Calculated properties

crystal & space group & case & theory & calculated band gap [eV] \\
\hline
Pd$_{3}$Pt$_{6}$ScY$_{2}$ & #12 & under biaxial strain of -0.75% in the (010) plane & DFT-HSE06 & 0.00 \\
SrCuGa2Sn & Imm2 & on the lattice of SrAuGa2Sn & DFT-PBEsol & 0.00 \\
In$_{2}$Cd$_{2}$Zn$_{3}$S$_{8}$ & #22 & - & LDA (VWN) & 1.04 \\
ZnGeTeO$_{6}$ & #149 & - & DD-RSH-CAM & 5.71 \\